First-principles data

A pair made of an In vacancy and a F dopant on an O site (V_In–F_O) in bixbyite indium sesquioxide (charge -1, spin 1/2, on the In site with 6 O at a mean 2.19 Å, about C1 symmetry, nucleus: In with 6 O at 2.08 to 2.22 Å, 2.17 Å from the atom with the most spin) was studied in hybrid DFT (HSE06) (remark: this charge is never the stable one; the isotropic part lacks core polarization), where its principal ¹¹⁵In hyperfine coupling constant of smallest magnitude equals -101 MHz, its indium-115 hyperfine tensor eigenvalue with the second-largest absolute value equals -103 MHz and its ¹¹⁵In hyperfine A-tensor eigenvalue with the largest absolute value equals -111 MHz.
Within hybrid DFT (HSE06), interstitial N (N_i) in monoclinic InGaZnO4 (indium gallium zinc oxide) [P2/m] (Ga and Zn ordered in rows, charge +2, spin 1/2, about Cs symmetry, nucleus: In with 6 O at 2.09 to 2.43 Å and 1 N at 2.20 Å, 2.2 Å from the atom with the most spin) (remark: the isotropic part lacks core polarization) is found to have a principal ¹¹⁵In hyperfine coupling constant of smallest magnitude of -54.6 MHz, an indium-115 hyperfine tensor eigenvalue with the second-largest absolute value of -55.4 MHz and a ¹¹⁵In hyperfine A-tensor eigenvalue with the largest absolute value of -65.6 MHz.